r²SCAN predicts that Cs2SrZn2Se3S [Cm] (remark: without LO-TO splitting) has a highest optical phonon frequency at Γ of 251 1/cm. SG4 predicts that cubic perovskite BaMoO3 [Pm-3m] (remark: without LO-TO splitting) has a highest optical phonon frequency at Γ of 560 1/cm. r²SCAN predicts that Sc3NiGa3Si2 [P-62m] has a calculated VBM–CBM gap of 0.00 eV. r²SCAN predicts that BaMgAl3 [I-4m2] (on the lattice of BaMgGa3) has an electrical resistivity at 300 K of 20.2 μΩ cm.